## Ti2ZnO [Cmcm]
DFT (PBEsol) results
heat of formation: -1.44 eV per atom